Computed values

cubic nickel monoaluminide (Pm-3m, cubic), diffusion of interstitial helium | r²SCAN + harmonic transition-state theory (remark: not checked against measurements; rough, as the barrier is comparable to kT; most of the impurity would be trapped at vacancies, so a measured diffusivity would be lower) | log₁₀[D(100 °C)/(m² s⁻¹)] -7.3 | log₁₀[D(400 °C)/(m² s⁻¹)] -7.1 | log₁₀[D(800 °C)/(m² s⁻¹)] -7.0 | diffusion activation energy Q (from the slope of the Arrhenius plot at 400 °C) 0.04 eV | log10 of the diffusion pre-exponential factor D0 (m²/s) at 400 °C -6.8
cubic hafnium nitride (Fm-3m, cubic), diffusion of interstitial argon, at the energy minimum Ar displaces one N atom and sits on its lattice site | r²SCAN+rVV10 + harmonic transition-state theory on rescaled r²SCAN geometries and vibrations (remark: not checked against measurements; the small cell strains the interstitial, raising its energy; the small cell strains the saddle, raising its energy; one saddle of the network is mostly a move of host atoms, with an assumed prefactor; most of the impurity would be trapped at vacancies, so a measured diffusivity would be lower) | log₁₀[D(100 °C)/(m² s⁻¹)] -36.0 | log₁₀[D(400 °C)/(m² s⁻¹)] -23.0 | log₁₀[D(800 °C)/(m² s⁻¹)] -16.9 | diffusion activation energy Q (from the slope of the Arrhenius plot at 400 °C) 2.17 eV | log10 of the diffusion pre-exponential factor D0 (m²/s) at 400 °C -6.7
RuO2 (P42/mnm), N migration by the interstitial mechanism, at rest N takes a site of O and pushes that atom out | RPBE + harmonic transition-state theory on rescaled r²SCAN geometries and vibrations (remark: not checked against measurements; run without spin, though r2SCAN would give the crystal moments; most of the impurity would be trapped at vacancies, so a measured diffusivity would be lower) | log₁₀[D(100 °C)/(m² s⁻¹)] -23.7 | log₁₀[D(400 °C)/(m² s⁻¹)] -16.1 | log₁₀[D(800 °C)/(m² s⁻¹)] -12.5 | diffusion activation energy Q (from the slope of the Arrhenius plot at 400 °C) 1.28 eV | log10 of the diffusion pre-exponential factor D0 (m²/s) at 400 °C -6.5
Ru2Al3 (I4/mmm), S migration by the interstitial mechanism, in the slowest direction, along [001] | RPBE + harmonic transition-state theory on rescaled r²SCAN geometries and vibrations (remark: not checked against measurements; most of the impurity would be trapped at vacancies, so a measured diffusivity would be lower) | log₁₀[D(100 °C)/(m² s⁻¹)] -42.8 | log₁₀[D(400 °C)/(m² s⁻¹)] -26.1 | log₁₀[D(800 °C)/(m² s⁻¹)] -18.4 | diffusion activation energy Q (from the slope of the Arrhenius plot at 400 °C) 2.76 eV | log10 of the diffusion pre-exponential factor D0 (m²/s) at 400 °C -5.5
Ta4N3 (I4/mmm), C migration by the interstitial mechanism, on the way C takes a site of N and pushes that atom out, in the slowest direction, along [001] | RPBE + harmonic transition-state theory on rescaled r²SCAN geometries and vibrations (remark: not checked against measurements; a lower path may have been missed) | log₁₀[D(100 °C)/(m² s⁻¹)] -63.9 | log₁₀[D(400 °C)/(m² s⁻¹)] -37.5 | log₁₀[D(800 °C)/(m² s⁻¹)] -25.2 | diffusion activation energy Q (from the slope of the Arrhenius plot at 400 °C) 4.39 eV | log10 of the diffusion pre-exponential factor D0 (m²/s) at 400 °C -4.6
tetragonal titanium aluminide (P4/mmm, tetragonal), diffusion of interstitial helium, fastest direction: [001] | r²SCAN+rVV10 + harmonic transition-state theory on rescaled r²SCAN geometries and vibrations (remark: not checked against measurements; run without spin, though r2SCAN would give the crystal moments; most of the impurity would be trapped at vacancies, so a measured diffusivity would be lower) | log₁₀[D(100 °C)/(m² s⁻¹)] -9.8 | log₁₀[D(400 °C)/(m² s⁻¹)] -8.2 | log₁₀[D(800 °C)/(m² s⁻¹)] -7.6 | diffusion activation energy Q (from the slope of the Arrhenius plot at 400 °C) 0.25 eV | log10 of the diffusion pre-exponential factor D0 (m²/s) at 400 °C -6.4
added fluorine atom in amorphous W₂C, mean across supercells, quantum tunneling not included | r²SCAN + harmonic transition-state theory (remark: not checked against measurements; the glass itself settled at a site, which makes this unsure; a most stable site has a host atom moved to another place, and a lower one may have been missed; the search's rougher settings may have chosen the wrong site or path; the chain of hops may not join up in DFT; an unconverged hop may be higher; for H in metallic glasses such barriers are mostly above the measured ones; a learned potential made the glass; may be off by several orders of magnitude) | common logarithm of the diffusion coefficient D (m² s⁻¹) at 25 °C -54.6 | common logarithm of the diffusion coefficient D (m² s⁻¹) at 100 °C -45.0 | common logarithm of the diffusion coefficient D (m² s⁻¹) at 400 °C -28.0
tetragonal Al1 N2 Ti1 (I4₁/amd, tetragonal), diffusion of interstitial boron, kick-out path with B replacing N, parallel to [001], the direction of lowest diffusivity | RPBE + harmonic transition-state theory on rescaled r²SCAN geometries and vibrations (remark: not checked against measurements; most of the impurity would be trapped at vacancies, so a measured diffusivity would be lower) | log₁₀[D(100 °C)/(m² s⁻¹)] -18.8 | log₁₀[D(400 °C)/(m² s⁻¹)] -13.0 | log₁₀[D(800 °C)/(m² s⁻¹)] -10.6 | diffusion activation energy Q (from the slope of the Arrhenius plot at 400 °C) 0.96 eV | log10 of the diffusion pre-exponential factor D0 (m²/s) at 400 °C -5.9
added argon atom in amorphous Ta₄N₅, mean across supercells, quantum tunneling not included | RPBE + harmonic transition-state theory on rescaled r²SCAN geometries and vibrations (remark: not checked against measurements; a cell of the glass isn't fully settled; the settled glass's own saddles weren't calculated, which makes the barrier unsure; a most stable site has a host atom moved to another place, and a lower one may have been missed; mostly host atoms move at a saddle, so the prefactor is poor; leaves out a cell with no converged saddle; for H in metallic glasses such barriers are mostly above the measured ones; a learned potential made the glass; may be off by several orders of magnitude) | common logarithm of the diffusion coefficient D (m² s⁻¹) at 25 °C -89.1 | common logarithm of the diffusion coefficient D (m² s⁻¹) at 100 °C -72.7 | common logarithm of the diffusion coefficient D (m² s⁻¹) at 400 °C -43.6
added oxygen atom in amorphous Ni₅₀Zr₅₀, mean across supercells, quantum tunneling not included | r²SCAN + harmonic transition-state theory (remark: not checked against measurements; a site's energy may be too low, if the glass itself settled; a most stable site has a host atom moved to another place, and a lower one may have been missed; for H in metallic glasses such barriers are mostly above the measured ones; a learned potential made the glass; may be off by several orders of magnitude) | common logarithm of the diffusion coefficient D (m² s⁻¹) at 25 °C -36.2 | common logarithm of the diffusion coefficient D (m² s⁻¹) at 100 °C -30.3 | common logarithm of the diffusion coefficient D (m² s⁻¹) at 400 °C -19.7
cubic niobium (Im-3m, cubic), diffusion of interstitial fluorine | r²SCAN + harmonic transition-state theory (remark: not checked against measurements) | log₁₀[D(100 °C)/(m² s⁻¹)] -15.0 | log₁₀[D(400 °C)/(m² s⁻¹)] -11.5 | log₁₀[D(800 °C)/(m² s⁻¹)] -9.9 | diffusion activation energy Q (from the slope of the Arrhenius plot at 400 °C) 0.58 eV | log10 of the diffusion pre-exponential factor D0 (m²/s) at 400 °C -7.2
ZrSi2 (Cmcm), P migration by the interstitial mechanism, at rest P takes a site of Si and pushes that atom out, in the fastest direction, along [100] | r²SCAN + harmonic transition-state theory (remark: not checked against measurements; one saddle of the network is mostly a move of host atoms, with an assumed prefactor; a lower path may have been missed; most of the impurity would be trapped at vacancies, so a measured diffusivity would be lower) | log₁₀[D(100 °C)/(m² s⁻¹)] -21.0 | log₁₀[D(400 °C)/(m² s⁻¹)] -14.7 | log₁₀[D(800 °C)/(m² s⁻¹)] -11.8 | diffusion activation energy Q (from the slope of the Arrhenius plot at 400 °C) 1.04 eV | log10 of the diffusion pre-exponential factor D0 (m²/s) at 400 °C -6.9
Ta5N6 (P63/mcm), C migration by the interstitial mechanism, at rest C takes a site of N and pushes that atom out, in the fastest direction, within the (001) plane | RPBE + harmonic transition-state theory on rescaled r²SCAN geometries and vibrations (remark: not checked against measurements; the real crystal is probably full of vacancies, unlike this ideal one; most of the impurity would be trapped at vacancies, so a measured diffusivity would be lower) | log₁₀[D(100 °C)/(m² s⁻¹)] -45.7 | log₁₀[D(400 °C)/(m² s⁻¹)] -27.7 | log₁₀[D(800 °C)/(m² s⁻¹)] -19.3 | diffusion activation energy Q (from the slope of the Arrhenius plot at 400 °C) 3.00 eV | log10 of the diffusion pre-exponential factor D0 (m²/s) at 400 °C -5.2
RhSi (Pnma), C migration by the interstitial mechanism, in the slowest direction, along [010] | r²SCAN+rVV10 + harmonic transition-state theory on rescaled r²SCAN geometries and vibrations (remark: not checked against measurements) | log₁₀[D(100 °C)/(m² s⁻¹)] -23.7 | log₁₀[D(400 °C)/(m² s⁻¹)] -16.0 | log₁₀[D(800 °C)/(m² s⁻¹)] -12.4 | diffusion activation energy Q (from the slope of the Arrhenius plot at 400 °C) 1.28 eV | log10 of the diffusion pre-exponential factor D0 (m²/s) at 400 °C -6.4
trigonal ditungsten carbide (P-31m, trigonal), diffusion of interstitial chlorine, easiest diffusion direction, lying in (001) | RPBE + harmonic transition-state theory on rescaled r²SCAN geometries and vibrations (remark: not checked against measurements; the barrier for three-dimensional diffusion is at rougher settings; most of the impurity would be trapped at vacancies, so a measured diffusivity would be lower; reaching this path from the most stable site may cost more) | log₁₀[D(100 °C)/(m² s⁻¹)] -20.0 | log₁₀[D(400 °C)/(m² s⁻¹)] -13.9 | log₁₀[D(800 °C)/(m² s⁻¹)] -11.1 | diffusion activation energy Q (from the slope of the Arrhenius plot at 400 °C) 1.01 eV | log10 of the diffusion pre-exponential factor D0 (m²/s) at 400 °C -6.4
HfC (Fm-3m), Cl migration by the interstitial mechanism, at rest Cl takes a site of C and pushes that atom out | r²SCAN+rVV10 + harmonic transition-state theory on rescaled r²SCAN geometries and vibrations (remark: not checked against measurements; a lower path may have been missed; most of the impurity would be trapped at vacancies, so a measured diffusivity would be lower) | log₁₀[D(100 °C)/(m² s⁻¹)] -80.5 | log₁₀[D(400 °C)/(m² s⁻¹)] -48.2 | log₁₀[D(800 °C)/(m² s⁻¹)] -33.2 | diffusion activation energy Q (from the slope of the Arrhenius plot at 400 °C) 5.37 eV | log10 of the diffusion pre-exponential factor D0 (m²/s) at 400 °C -8.0